Calculated properties

Formula & Case & Theory & Remark & Result \\
\hline
an isolated pair of neutral H and Sr atoms & lowest electronic state found, relative to the separate atoms & scalar-relativistic MP2 & not checked against measurements; less sure, as one determinant describes the pair poorly & E_int at R = 0.8 Å 27.21 eV \\
isolated Cs⁰–Cs⁰ atom pair & lowest electronic state found, relative to the separate atoms & scalar-relativistic LDA & not checked against measurements & E_int at R = 0.35 Å 10612.5 eV; E_int at R = 0.4 Å 7345.6 eV; E_int at R = 0.45 Å 5254.6 eV; E_int at R = 0.5 Å 3822.2 eV; E_int at R = 0.6 Å 2098.0 eV; E_int at R = 0.7 Å 1278.9 eV \\